Compound; Symmetry; Case; Functional; Result
In5N3P2; Cm; Pb incorporated on the In sublattice (site 3 of 5), substitution level 1/15; r²SCAN; ΔE_sub 1.44 eV
TiAl2; Cmmm; Pt incorporated on the Al sublattice (site 1 of 3), substitution level 1/24; r²SCAN; N(E) within ~0.4 eV of EF 0.460 states/eV per atom